First-principles data

Task: estimate the r2SCAN result for Sc on Si's site at the Si core of the 90° Shockley partial in SiC (space group F-43m) (Burgers vector 1/6⟨112⟩, line along ⟨110⟩, glide plane (111), core structure: glide set, with the double-period reconstruction, one defect per 12.3 Å of line).
Answer: shortest bond length of Sc at the dislocation core in the +1 charge state 2.11 angstrom, Löwdin atomic charge of Sc at the dislocation core (defect charge state +1) 0.95 e, core-centre distance of the minimum-energy site, charge +1 0.5 angstrom and excess Voronoi volume, in the undecorated dislocation core, of the lowest-energy site for defect charge +1 10.9 %